compound & symmetry & functional & result \\
\hline
Sr2Pd3Ge & R-3m & r2SCAN meta-GGA & Bader partial charge averaged over Sr sites 1.31 e; Bader partial charge averaged over Pd sites -0.73 e; Bader partial charge averaged over Ge sites -0.42 e \\
tetragonal Ti$_5$Si$_2$Bi & I4/mcm, tetragonal & r2SCAN meta-GGA & Bader partial charge averaged over Ti sites 1.06 e; Bader partial charge averaged over Si sites -1.80 e; Bader partial charge averaged over Bi sites -1.70 e \\
alpha-terbium disilicate & - & r2SCAN meta-GGA & Bader partial charge averaged over Tb sites 2.28 e; Bader partial charge averaged over Si sites 3.31 e; Bader partial charge averaged over O sites -1.60 e \\
orthorhombic Pd$_4$PtCu$_3$ & Pmma, orthorhombic & r2SCAN meta-GGA & Bader partial charge averaged over Pd sites -0.13 e; Bader partial charge averaged over Pt sites -0.33 e; Bader partial charge averaged over Cu sites 0.28 e \\
monoclinic La$_2$AgSn$_2$ & C2/m, monoclinic & r2SCAN meta-GGA & Bader partial charge averaged over La sites 1.35 e; Bader partial charge averaged over Ag sites -0.65 e; Bader partial charge averaged over Sn sites -1.03 e \\
orthorhombic CsRbAgP & Ama2, orthorhombic & r²SCAN+rVV10 & Bader partial charge averaged over Cs sites 0.68 e; Bader partial charge averaged over Rb sites 0.74 e; Bader partial charge averaged over Ag sites -0.20 e; Bader partial charge averaged over P sites -1.22 e \\
TaFeCoSn & F-43m & r2SCAN meta-GGA & Bader partial charge averaged over Ta sites 1.02 e; Bader partial charge averaged over Fe sites -0.50 e; Bader partial charge averaged over Co sites -0.54 e; Bader partial charge averaged over Sn sites 0.02 e \\
rhombohedral CaPtO$_3$ & R-3, rhombohedral & r2SCAN meta-GGA & Bader partial charge averaged over Ca sites 1.59 e; Bader partial charge averaged over Pt sites 1.58 e; Bader partial charge averaged over O sites -1.06 e \\
monoclinic Nb$_6$O$_{13}$ & C2/m, monoclinic & r2SCAN meta-GGA & Bader partial charge averaged over Nb sites 2.59 e; Bader partial charge averaged over O sites -1.19 e \\
Li2SrNb2O7 & I4/mmm & r2SCAN meta-GGA & Bader partial charge averaged over Li sites 0.91 e; Bader partial charge averaged over Sr sites 1.64 e; Bader partial charge averaged over Nb sites 2.88 e; Bader partial charge averaged over O sites -1.32 e \\
orthorhombic La$_2$Zn$_2$Ge$_3$ & Cmcm, orthorhombic & r2SCAN meta-GGA & Bader partial charge averaged over La sites 1.41 e; Bader partial charge averaged over Zn sites -0.03 e; Bader partial charge averaged over Ge sites -0.92 e \\
trigonal CsKPaCl$_6$ & P-31c, trigonal & r²SCAN+rVV10 & Bader partial charge averaged over Cs sites 0.89 e; Bader partial charge averaged over K sites 0.89 e; Bader partial charge averaged over Pa sites 2.49 e; Bader partial charge averaged over Cl sites -0.71 e \\
orthorhombic Ti$_5$Al$_3$ & Cmmm, orthorhombic & r2SCAN meta-GGA & Bader partial charge averaged over Ti sites 0.56 e; Bader partial charge averaged over Al sites -0.93 e \\
tetragonal CrMn$_2$FeN & P4/mmm, tetragonal & r2SCAN meta-GGA & Bader partial charge averaged over Cr sites 0.75 e; Bader partial charge averaged over Mn sites 0.61 e; Bader partial charge averaged over Fe sites -0.29 e; Bader partial charge averaged over N sites -1.67 e \\
rhombohedral barium hexafluoronickelate(IV) & R-3m, rhombohedral & r²SCAN+U & Bader partial charge averaged over Ba sites 1.79 e; Bader partial charge averaged over Ni sites 1.89 e; Bader partial charge averaged over F sites -0.61 e \\
orthorhombic YIrSb & Pnma, orthorhombic & r2SCAN meta-GGA & Bader partial charge averaged over Y sites 1.73 e; Bader partial charge averaged over Ir sites -1.62 e; Bader partial charge averaged over Sb sites -0.11 e \\
cubic thorium(IV) phosphide & I-43d, cubic & r2SCAN meta-GGA & Bader partial charge averaged over Th sites 2.03 e; Bader partial charge averaged over P sites -1.53 e \\
Ca2MgTeO6 & C2/m & r2SCAN meta-GGA & Bader partial charge averaged over Ca sites 1.62 e; Bader partial charge averaged over Mg sites 1.77 e; Bader partial charge averaged over Te sites 3.47 e; Bader partial charge averaged over O sites -1.41 e \\
orthorhombic Sc$_2$Pt$_3$Si$_2$ & Pbam, orthorhombic & r2SCAN meta-GGA & Bader partial charge averaged over Sc sites 1.68 e; Bader partial charge averaged over Pt sites -1.53 e; Bader partial charge averaged over Si sites 0.62 e \\
orthorhombic SrBiSe$_3$ & P2$_1$2$_1$2$_1$, orthorhombic & r²SCAN+rVV10 & Bader partial charge averaged over Sr sites 1.52 e; Bader partial charge averaged over Bi sites 1.11 e; Bader partial charge averaged over Se sites -0.88 e \\
monoclinic C$_{10}$H$_{15}$Br$_2$Cl$_3$O & P2$_1$, monoclinic & r²SCAN+rVV10 & Bader partial charge averaged over C sites 0.09 e; Bader partial charge averaged over H sites 0.10 e; Bader partial charge averaged over O sites -1.16 e; Bader partial charge averaged over Br sites -0.17 e; Bader partial charge averaged over Cl sites -0.30 e \\
tetragonal Y$_2$AuZn & P4/mmm, tetragonal & r2SCAN meta-GGA & Bader partial charge averaged over Y sites 1.62 e; Bader partial charge averaged over Au sites -2.01 e; Bader partial charge averaged over Zn sites -1.24 e \\
Hf4CN3 & R-3m & r2SCAN meta-GGA & Bader partial charge averaged over Hf sites 2.05 e; Bader partial charge averaged over C sites -2.23 e; Bader partial charge averaged over N sites -1.99 e \\
ThMn12-type YFe$_{12}$ & - & r2SCAN meta-GGA & Bader partial charge averaged over Y sites 1.68 e; Bader partial charge averaged over Fe sites -0.14 e \\
Y3NpPu2N6 & C2/m & r2SCAN meta-GGA & Bader partial charge averaged over Y sites 1.90 e; Bader partial charge averaged over Np sites 1.85 e; Bader partial charge averaged over Pu sites 1.73 e; Bader partial charge averaged over N sites -1.83 e \\
Ac6MgGe2S14 & P3 & r²SCAN+rVV10 & Bader partial charge averaged over Mg sites 1.69 e; Bader partial charge averaged over Ac sites 2.10 e; Bader partial charge averaged over Ge sites 1.45 e; Bader partial charge averaged over S sites -1.23 e \\
tetragonal IrCu$_8$ & I4/mmm, tetragonal & r2SCAN meta-GGA & Bader partial charge averaged over Ir sites -0.66 e; Bader partial charge averaged over Cu sites 0.08 e \\
monoclinic Ba$_2$CaNpS$_6$ & P2$_1$/c, monoclinic & r²SCAN+rVV10 & Bader partial charge averaged over Ba sites 1.53 e; Bader partial charge averaged over Ca sites 1.50 e; Bader partial charge averaged over Np sites 2.03 e; Bader partial charge averaged over S sites -1.10 e \\
RbSbH2Cl8 & P-1 & r²SCAN+rVV10 & Bader partial charge averaged over Rb sites 0.90 e; Bader partial charge averaged over Sb sites 2.37 e; Bader partial charge averaged over H sites 0.37 e; Bader partial charge averaged over Cl sites -0.50 e \\
MoRh2Ir & Cmcm & r2SCAN meta-GGA & Bader partial charge averaged over Mo sites 1.10 e; Bader partial charge averaged over Rh sites -0.26 e; Bader partial charge averaged over Ir sites -0.57 e \\
mu-Ta$_7$Co$_6$ & - & r2SCAN meta-GGA & Bader partial charge averaged over Ta sites 0.67 e; Bader partial charge averaged over Co sites -0.78 e \\
monoclinic Ti$_4$Nb$_2$Ge$_3$C$_3$ & C2/c, monoclinic & r2SCAN meta-GGA & Bader partial charge averaged over Ti sites 1.52 e; Bader partial charge averaged over Nb sites 1.38 e; Bader partial charge averaged over Ge sites -0.98 e; Bader partial charge averaged over C sites -1.97 e \\